Computed values

compound; symmetry; case; theory; result
ScZrN₂; R3̄m, #166; spin-orbit: if heavy; phonons alone in r2SCAN, at 300 K; "phonon-limited resistivity at 300 K 13.28 μΩ cm; mean free path of electrons at 300 K in r2SCAN, with any correction for spin-orbit coupling 8.1 nm"
Fe₂Co₃Ge; P3̄m1, #164; -; phonons alone in PBEsol, with the spins held in order, at 300 K; "phonon-limited resistivity at 300 K 7.93 μΩ cm; phonon-limited mean free path of electrons at 300 K 20.4 nm"
ordered Hf₀.₂₅Zr₀.₇₅N; R3̄m, #166; spin-orbit: if heavy; the Boltzmann equation for a metal (on r2SCAN's electron-phonon coupling, with PBEsol's spin-orbit correction); "phonon-limited resistivity at 300 K 17.46 μΩ cm; phonon-limited resistivity at 300 K along the best direction in r2SCAN, with any correction for spin-orbit coupling 16.77 μΩ cm; ratio of the highest to the lowest resistivity by direction in r2SCAN, with any correction for spin-orbit coupling 1.14; mean free path of electrons at 300 K in r2SCAN, with any correction for spin-orbit coupling 4.6 nm; Drude lifetime of the electrons at 300 K in r2SCAN, with any correction for spin-orbit coupling 4.4 fs; resistivity at 300 K of a square wire 8 nm wide in r2SCAN, with any correction for spin-orbit coupling 25.6 μΩ cm"